Ni6MnSe8 (space group Fm-3m, cubic), V_Se[0] center (5-fold site), 30-atom cell, μ_i = μ_i(pure element) by GGA-PBEsol (remark: doubtful: it includes the strain energy of another functional's geometry) → energy of formation 1.91 eV
Hf4Al2CN (space group P-3m1), neutral N vacancy, 32-atom cell by GGA-PBEsol → average outward relaxation of the first-neighbor shell around the defect 0.043 Å, largest atomic shift in the host crystal 0.047 Å
ordered Sn0.5Si0.5O2 (space group C222_1, orthorhombic), H_i[0] center, 24-atom cell, μ_i = μ_i(pure element) by PET-OMat-S (machine-learned potential) → energy of formation 0.45 eV
GeSi2N4 (space group P21/m), (010) surface, 4.4 Å film by LDA → average nearest-neighbor distance 1.695 Å, z_max − z_min of the slab's atomic positions 3.635 Å, shortest interatomic distance d_min 1.610 Å
V3B2 (space group P4/mbm, tetragonal), Ta_V center (6-fold site), substitution level 1/18 by MACE-MPA-0 (machine-learned potential) → substitution energy 0.26 eV
BVCGe (space group R3m, rhombohedral), atomically thin sheet, thickness of 2 layers by LDA (remark: doubtful) → work function φ 6.50 eV
WZrSi2 (space group Pmc2_1, orthorhombic), (010) surface plane, thickness t = 5.0 Å by r²SCAN → average nearest-neighbor distance 2.497 Å, z_max − z_min of the slab's atomic positions 4.325 Å, shortest interatomic distance d_min 2.362 Å
Hf3Nb5N8 (space group Pmm2, orthorhombic), V_N[0] center (site 3 of 4), 32-atom supercell by r²SCAN → N(E) within ~0.4 eV of E_F 0.312 states/eV per atom
Hg2ZnTe3 (space group Imm2, orthorhombic), (010) surface plane, thickness t = 20.6 Å by PET-OMat-S (machine-learned potential) → E_surf 0.11 J/m2
ordered Mg0.5Zn0.5GeO3 (space group R3, rhombohedral), Mg_Ge[0] center (site 2 of 2), 40-atom supercell by GGA-PBE → total magnetization of the cell 1.999 μB, maximum local spin moment 0.167 μB
TiVO4 (space group Pmn21), (100) surface, 7.4 Å film by GGA-PBEsol → maximum local spin moment 0.871 μB
La2Al3Si (space group P-6m2, hexagonal) by GGA-PBEsol → N(E) within ~0.4 eV of E_F 0.492 states/eV per atom
AuCuSn2, (010) film, about 11 Å thick ({0001} on the underlying hexagonal axes), with In for the outermost Sn by r²SCAN → work function φ 4.14 eV
GaAl2PAs2 (space group Imm2, orthorhombic), (010) surface plane, thickness t = 6.0 Å by HSE06@PBE → calculated energy gap 1.13 eV
MgCoO2 (space group Pc, monoclinic) by r²SCAN → calculated largest spacing between adjacent energy levels near the Fermi level 1.054 eV, calculated E_LUMO − E_HOMO 1.054 eV
Si6CGe5 (space group Cm, monoclinic), Sn_Si center (site 3 of 6), substitution level 1/18 by GGA-PBEsol (remark: doubtful: it includes the strain energy of another functional's geometry) → substitution energy 0.52 eV